Calculated properties

Q: What does PET-MAD-S 1.6 (machine-learned potential) give for a substitutional hafnium impurity at the lanthanum site (Hf$_{\mathrm{La}}$) (3-fold site) in La-Ru-Zn compound La$_{5}$Ru$_{2}$Zn (Fmmm) (1/20 substitution)?
A: The substitution energy E$_{sub}$ is 0.36 eV.

Q: What does hybrid DFT (HSE06) give for a substitutional arsenic impurity at the tellurium site (As$_{\mathrm{Te}}$) (site 2 of 4) in mercury zinc telluride (HgZn$_{5}$Te$_{6}$) (R3) (1/12 substitution)?
A: The substitution energy E$_{sub}$ is 1.66 eV.

Q: What does DFT (PBEsol) give for a substitutional selenium impurity at the sulfur site (Se$_{\mathrm{S}}$) (site 3 of 4) in magnesium molybdenum sulfide (MgMo$_{3}$S$_{4}$) (P-1) (1/16 substitution)?
A: The substitution energy E$_{sub}$ is 0.44 eV.

Q: What does r²SCAN+D3(BJ)-ATM give for a substitutional bismuth impurity at the cadmium site (Bi$_{\mathrm{Cd}}$) (site 2 of 2) in beryllium cadmium oxide (BeCd$_{3}$O$_{4}$) (Pmn2$_{1}$) (1/12 substitution)?
A: The substitution energy E$_{sub}$ is 1.11 eV.